Calculated properties

With r2SCAN+U+rVV10 with the gap of HSE06, with independent particles, we obtain for CaMnO3 in Pnma a film's extinction coefficient k at 248 nm of 1.66 and a film's refractive index n at 248 nm of 2.40.